PET-MAD-S 1.6 (machine-learned potential) run on Ga₃AlN₃P (P3m1) finished: V/N = 13.1 A^3/atom
MACE-MPA-0 (machine-learned potential) run on NaScSn₂O₆ (I-42m) finished: V/N = 12.5 A^3/atom
PBEsol run on MoFeNi₂P₂ (Amm2), (001) plane strained biaxially by -2% finished: V/N = 11.2 A^3/atom
PET-MAD-S 1.6 (machine-learned potential) run on NaBiS₂ (R-3m), uniaxial strain ∥ [11-20]: +3% finished: V/N = 24.3 A^3/atom
r²SCAN+rVV10 run on ordered Zr₀.₂₅Ti₀.₇₅O₂ (Cmmm) finished: V/N = 10.9 A^3/atom
SevenNet-0+D3(BJ) (machine-learned potential) run on ordered Hf₀.₂₅Zr₀.₇₅O₂ (P-42m) finished: V/N = 11.4 A^3/atom
PET-OMat-S (machine-learned potential) run on Sn2Si4C3Ge3 (Cm), -2.4% biaxial strain in the (010) plane finished: V/N = 16.9 A^3/atom
r²SCAN+rVV10 run on BiNiSe₃ (C2/m), at 4.5 GPa finished: V/N = 21.4 A^3/atom
rev-vdW-DF2 run on MnTaS₄ (P-6m2), at 0.5 GPa finished: V/N = 17.5 A^3/atom
PET-OMAD-S (machine-learned potential) run on Pt2Ge3 (Pnma), +0.8% uniaxial strain along [001] finished: V/N = 17.3 A^3/atom
Tersoff (force field) run on wurtzite SiGe (P63mc), -1.6% biaxial strain in the (0001) plane finished: V/N = 20.8 A^3/atom
GFN1-xTB (tight binding) run on GeSi₂N₄ (Imma) finished: V/N = 9.4 A^3/atom